- Ba₁₆Ru₃O₂₀ (Immm): r2SCAN density 6.24 g/cm³, energy relative to competing phases 26 meV per atom, E_coh 5.27 eV atom⁻¹, DOS at the Fermi level 0.14 per eV per atom
- Rb3BiO (Cm): r2SCAN+rVV10 density 4.52 g/cm³, energy relative to competing phases 12 meV per atom, E_coh 2.53 eV atom⁻¹
- Pd₄Pt₉Hg₄Bi₁₀ (P1̄): r2SCAN+rVV10 density 14.34 g/cm³, energy relative to competing phases 57 meV per atom, E_coh 3.96 eV atom⁻¹, DOS at the Fermi level 0.41 per eV per atom
- CuGaTeSe (I2₁2₁2₁): r2SCAN+rVV10 density 5.84 g/cm³, energy relative to competing phases 16 meV per atom, E_coh 3.50 eV atom⁻¹
- TiSn3Ge4O12 (P-1): r2SCAN density 4.84 g/cm³, energy relative to competing phases 42 meV per atom, E_coh 5.05 eV atom⁻¹
- Gd₆MnO₁₂ (R3̄): r2SCAN density 7.65 g/cm³, E_coh 6.45 eV atom⁻¹, DOS at the Fermi level 0.293 per eV per atom
- Co₂Sn₃Te₃ (R3̄): r2SCAN+rVV10 density 7.57 g/cm³, energy relative to competing phases -27 meV per atom, E_coh 3.73 eV atom⁻¹ [measured: CoSn1.5Te1.5 (alloy, trigonal, R-3): density 7.5 g/cm³ (calculated from X-ray cell)]
- Li9N2Br3 (R-3c): r2SCAN density 2.33 g/cm³, E_coh 2.84 eV atom⁻¹